KNO2 in No. 44, (110) facet by r²SCAN+rVV10 -> ionization potential (IP) 5.19 eV
β-ZrNBr, (0001) facet by r²SCAN+rVV10 -> ionization potential (IP) 6.49 eV
chalcopyrite CuGaS2 in No. 122, (110) facet by r2SCAN -> ionization potential (IP) 5.50 eV
ZrSnS3 in Pnma, (001) surface by r²SCAN+rVV10 -> ionization potential (IP) 5.75 eV
KLaBe4N4 in P4/nbm, (001) surface by r²SCAN+rVV10 -> ionization potential (IP) 1.42 eV
AcB2P2O2N5 in No. 31, (110) facet by r2SCAN -> ionization potential (IP) 4.72 eV
RbNbO3 in P4mm, (110) surface by r²SCAN+rVV10 -> ionization potential (IP) 6.11 eV
ErHS in No. 129, (211) facet by r2SCAN (remark: 4f levels left out) -> ionization potential (IP) 4.67 eV
Li3OI in No. 63, (010) facet by r²SCAN+D4 -> ionization potential (IP) 6.17 eV
Ag2HfBr6 in R-3, (0001) surface by r²SCAN+D4 -> ionization potential (IP) 6.64 eV
zinc-blende HgTe, (100) facet by PBE -> ionization potential (IP) 4.96 eV [measured: HgTe (F-43m): ionisation energy = 5.5 eV (photoelectric threshold)]
ScAlN2 in R-3m, (10-14) surface by r2SCAN -> ionization potential (IP) 4.13 eV
wurtzite LaN in P63mc, (11-20) surface by r²SCAN+rVV10 -> ionization potential (IP) 2.13 eV
LuPS in No. 62, (100) facet by r2SCAN -> ionization potential (IP) 5.74 eV
NaTl3OBr2 in No. 44, (010) facet by rev-vdW-DF2 -> ionization potential (IP) 4.87 eV
Cs2Nb2O5S in No. 2, (010) facet by r²SCAN+rVV10 -> ionization potential (IP) 4.03 eV
cubic Ca2Si, (111) facet by r²SCAN+rVV10 -> ionization potential (IP) 2.94 eV
LiSiBO4 in No. 82, (100) facet by r2SCAN -> ionization potential (IP) 7.71 eV
MgMoO3 in No. 2, (111) facet by r2SCAN -> ionization potential (IP) 2.60 eV
Ca(NH2)2 in C2/m, (001) surface by r²SCAN+rVV10 -> ionization potential (IP) 4.37 eV
tetragonal BiOI in P4/nmm, (001) surface by r²SCAN+D4 -> ionization potential (IP) 6.58 eV
Sr2SF2 in No. 164, (01-11) facet by r2SCAN -> ionization potential (IP) 4.79 eV
LaPoF in P63/mmc, (10-10) surface by r²SCAN+rVV10 -> ionization potential (IP) 4.38 eV
Cs2SnO2 in No. 11, (001) facet by vdW-DF-cx -> ionization potential (IP) 2.17 eV